[r2SCAN + spin-orbit coupling] Ba3(BO3)2 (space group R-3c, rhombohedral), p-type carriers (remark: The holes are so heavy that they may hop rather than move in bands, which the calculation assumes): absolute Seebeck coefficient S(T = 600 K) at doping level N = 1e+18 cm⁻³ = 920 μV/K, absolute Seebeck coefficient S(T = 600 K) at doping level N = 1e+19 cm⁻³ = 722 μV/K, absolute Seebeck coefficient S(T = 600 K) at doping level N = 1e+20 cm⁻³ = 523 μV/K, absolute Seebeck coefficient S(T = 600 K) at doping level N = 1e+21 cm⁻³ = 324 μV/K
[r2SCAN + spin-orbit coupling] NbO(AsO4) (space group P4/n, tetragonal), conduction electrons: absolute Seebeck coefficient S(T = 600 K) at doping level N = 1e+18 cm⁻³ = -611 μV/K, absolute Seebeck coefficient S(T = 600 K) at doping level N = 1e+19 cm⁻³ = -414 μV/K, absolute Seebeck coefficient S(T = 600 K) at doping level N = 1e+20 cm⁻³ = -223 μV/K, absolute Seebeck coefficient S(T = 600 K) at doping level N = 1e+21 cm⁻³ = -66 μV/K
[r2SCAN + spin-orbit coupling] KCd4As3 (space group R-3m, rhombohedral), p-type carriers (remark: The undoped crystal's own electrons and holes change the coefficient by 10 μV/K or more up to 10¹⁹ per cm³ at 300 K, up to 10²⁰ at 600 K and up to 10²⁰ at 900 K, and the second set's often at heavier doping and lower temperature too. Those values, of which some even have their sign reversed, hang on the gap, and on giving electrons and holes the same relaxation time. r2SCAN usually makes a gap too narrow): absolute Seebeck coefficient S(T = 600 K) at doping level N = 1e+18 cm⁻³ = -82 μV/K, absolute Seebeck coefficient S(T = 600 K) at doping level N = 1e+19 cm⁻³ = -54 μV/K, absolute Seebeck coefficient S(T = 600 K) at doping level N = 1e+20 cm⁻³ = 123 μV/K, absolute Seebeck coefficient S(T = 600 K) at doping level N = 1e+21 cm⁻³ = 62 μV/K
[HSE06 + spin-orbit coupling] KNiIO6 (space group P312, trigonal), conduction electrons: absolute Seebeck coefficient S(T = 600 K) at doping level N = 1e+18 cm⁻³ = -803 μV/K, absolute Seebeck coefficient S(T = 600 K) at doping level N = 1e+19 cm⁻³ = -604 μV/K, absolute Seebeck coefficient S(T = 600 K) at doping level N = 1e+20 cm⁻³ = -406 μV/K, absolute Seebeck coefficient S(T = 600 K) at doping level N = 1e+21 cm⁻³ = -208 μV/K
[HSE06 + spin-orbit coupling] Ba3SrTa2O9 (space group P63/mmc, hexagonal), p-type carriers: absolute Seebeck coefficient S(T = 600 K) at doping level N = 1e+18 cm⁻³ = 727 μV/K, absolute Seebeck coefficient S(T = 600 K) at doping level N = 1e+19 cm⁻³ = 528 μV/K, absolute Seebeck coefficient S(T = 600 K) at doping level N = 1e+20 cm⁻³ = 331 μV/K, absolute Seebeck coefficient S(T = 600 K) at doping level N = 1e+21 cm⁻³ = 149 μV/K
[HSE] TlHoS2 (space group R-3m, rhombohedral), p-type carriers: absolute Seebeck coefficient S(T = 600 K) at doping level N = 1e+18 cm⁻³ = 459 μV/K, absolute Seebeck coefficient S(T = 600 K) at doping level N = 1e+19 cm⁻³ = 265 μV/K, absolute Seebeck coefficient S(T = 600 K) at doping level N = 1e+20 cm⁻³ = 103 μV/K
[HSE06 + spin-orbit coupling] melilite-type Ba2MgGe2O7, conduction electrons: absolute Seebeck coefficient S(T = 600 K) at doping level N = 1e+18 cm⁻³ = -469 μV/K, absolute Seebeck coefficient S(T = 600 K) at doping level N = 1e+19 cm⁻³ = -275 μV/K, absolute Seebeck coefficient S(T = 600 K) at doping level N = 1e+20 cm⁻³ = -108 μV/K
[HSE06 + spin-orbit coupling] Cs4Mg3H10 (space group Cmce), electrons: absolute Seebeck coefficient S(T = 600 K) at doping level N = 1e+18 cm⁻³ = -588 μV/K, absolute Seebeck coefficient S(T = 600 K) at doping level N = 1e+19 cm⁻³ = -391 μV/K, absolute Seebeck coefficient S(T = 600 K) at doping level N = 1e+20 cm⁻³ = -208 μV/K, absolute Seebeck coefficient S(T = 600 K) at doping level N = 1e+21 cm⁻³ = -74 μV/K
[HSE06 + spin-orbit coupling] Ca3SiN3F (space group C2/c, monoclinic), p-type carriers: absolute Seebeck coefficient S(T = 600 K) at doping level N = 1e+18 cm⁻³ = 778 μV/K, absolute Seebeck coefficient S(T = 600 K) at doping level N = 1e+19 cm⁻³ = 579 μV/K, absolute Seebeck coefficient S(T = 600 K) at doping level N = 1e+20 cm⁻³ = 382 μV/K, absolute Seebeck coefficient S(T = 600 K) at doping level N = 1e+21 cm⁻³ = 190 μV/K
[r2SCAN + spin-orbit coupling] KBS2 (space group R-3c, rhombohedral), conduction electrons: absolute Seebeck coefficient S(T = 600 K) at doping level N = 1e+18 cm⁻³ = -758 μV/K, absolute Seebeck coefficient S(T = 600 K) at doping level N = 1e+19 cm⁻³ = -559 μV/K, absolute Seebeck coefficient S(T = 600 K) at doping level N = 1e+20 cm⁻³ = -360 μV/K, absolute Seebeck coefficient S(T = 600 K) at doping level N = 1e+21 cm⁻³ = -157 μV/K
[HSE06 + spin-orbit coupling] Sr2WO5 (space group Pnma, orthorhombic), p-type carriers: absolute Seebeck coefficient S(T = 600 K) at doping level N = 1e+18 cm⁻³ = 785 μV/K, absolute Seebeck coefficient S(T = 600 K) at doping level N = 1e+19 cm⁻³ = 587 μV/K, absolute Seebeck coefficient S(T = 600 K) at doping level N = 1e+20 cm⁻³ = 389 μV/K, absolute Seebeck coefficient S(T = 600 K) at doping level N = 1e+21 cm⁻³ = 197 μV/K
[r2SCAN + spin-orbit coupling] Ta2Co2AlSb (space group I-42d, tetragonal), conduction electrons (remark: The undoped crystal's own electrons and holes change the coefficient by 10 μV/K or more up to 10¹⁸ per cm³ at 900 K, and the second set's often at heavier doping and lower temperature too. Those values hang on the gap, and on giving electrons and holes the same relaxation time. HSE06 gives these bands a gap of 1.31 eV): absolute Seebeck coefficient S(T = 600 K) at doping level N = 1e+18 cm⁻³ = -691 μV/K, absolute Seebeck coefficient S(T = 600 K) at doping level N = 1e+19 cm⁻³ = -494 μV/K, absolute Seebeck coefficient S(T = 600 K) at doping level N = 1e+20 cm⁻³ = -300 μV/K, absolute Seebeck coefficient S(T = 600 K) at doping level N = 1e+21 cm⁻³ = -136 μV/K
[HSE06 + spin-orbit coupling] GaPO3S (space group P1, triclinic), conduction electrons: absolute Seebeck coefficient S(T = 600 K) at doping level N = 1e+18 cm⁻³ = -493 μV/K, absolute Seebeck coefficient S(T = 600 K) at doping level N = 1e+19 cm⁻³ = -297 μV/K, absolute Seebeck coefficient S(T = 600 K) at doping level N = 1e+20 cm⁻³ = -124 μV/K
[HSE06 + spin-orbit coupling] PbZrF6 (space group Cmme, orthorhombic), p-type carriers: absolute Seebeck coefficient S(T = 600 K) at doping level N = 1e+18 cm⁻³ = 692 μV/K, absolute Seebeck coefficient S(T = 600 K) at doping level N = 1e+19 cm⁻³ = 494 μV/K, absolute Seebeck coefficient S(T = 600 K) at doping level N = 1e+20 cm⁻³ = 301 μV/K, absolute Seebeck coefficient S(T = 600 K) at doping level N = 1e+21 cm⁻³ = 132 μV/K
[r2SCAN + spin-orbit coupling] Li2Ta4O11 (space group R-3c, rhombohedral), p-type carriers: absolute Seebeck coefficient S(T = 600 K) at doping level N = 1e+18 cm⁻³ = 746 μV/K, absolute Seebeck coefficient S(T = 600 K) at doping level N = 1e+19 cm⁻³ = 549 μV/K, absolute Seebeck coefficient S(T = 600 K) at doping level N = 1e+20 cm⁻³ = 354 μV/K, absolute Seebeck coefficient S(T = 600 K) at doping level N = 1e+21 cm⁻³ = 184 μV/K
[HSE06 + spin-orbit coupling] Sr2Zn2Sb2O (space group P63/mmc, hexagonal), p-type carriers: absolute Seebeck coefficient S(T = 600 K) at doping level N = 1e+18 cm⁻³ = 414 μV/K, absolute Seebeck coefficient S(T = 600 K) at doping level N = 1e+19 cm⁻³ = 227 μV/K, absolute Seebeck coefficient S(T = 600 K) at doping level N = 1e+20 cm⁻³ = 89 μV/K